Calculated properties

## Cs2OsO2F4 in C2/m, No. 12
BEEF-vdW results
volume: 21.0 Å³ per atom

## PbAg2Se2 in I4/mmm, No. 139
PET-OMat-S (machine-learned potential) results
lowest ω_opt(Γ) (< 0 if imaginary): -50.27 cm⁻¹

## NaLaSe2 in R-3m, No. 166
WC results
computed E_g^dir: 2.579 eV

## BaCaMo2N2 in P-4m2, No. 115
DFT-PBEsol results
formation energy from the elements: -0.30 eV per atom

## Ta2Nb2VN5 in P3m1, No. 156
DFT-HSE06 results
N(E) within ~0.2 eV of E_F: 0.032 states/eV per atom

## SnGeSi6 in P-42m, +2.4% biaxial strain in the (001) plane, other dimensions held
DFT-HSE06 results
computed E_g^dir: 0.794 eV

## Pt5Cu4 in I4/mmm
SG4 results
volume: 13.5 Å³ per atom

## TaV3CN in Imm2, No. 44
DFT-r2SCAN results
formation energy from the elements: -0.70 eV per atom

## Ruddlesden–Popper K2SrTa2O7
DFT-PBEsol results
remark: without LO-TO splitting
highest phonon wavenumber at q = 0 (without LO–TO splitting): 794 cm⁻¹

## C40 vanadium disilicide in P6422, No. 181
optPBE-vdW results
N(E) within ~0.2 eV of E_F: 0.587 states/eV per atom

## GeN in Pnnm, No. 58
DFT (LDA) results
lowest ω_opt(Γ) (< 0 if imaginary): 64.26 cm⁻¹

## Hf2ZnN in P63/mmc, at 4.5 GPa
PET-OMat-S (machine-learned potential) results
lowest ω_opt(Γ) (< 0 if imaginary): 41.72 cm⁻¹

## GaInS2 in R-3m, No. 166
DFT-HSE06 results
computed E_g^dir: 1.555 eV

## ScBN2 in P2/m, No. 10
DFT-HSE06 results
remark: doubtful: it includes the strain energy of another functional's geometry
formation energy from the elements: -0.46 eV per atom

## ZrNb2Mo3 in P4/mmm, No. 123
HISS results
computed E_g: 0.00 eV

## LuZrPSe in R3m, on the lattice of ScZrPSe
DFT-r2SCAN results
in-plane ρ_0 × λ (⊥ c): 33.68 10⁻¹⁶ Ω m²
c-axis resistivity scaling figure of merit (ρ_0λ): 78.99 10⁻¹⁶ Ω m²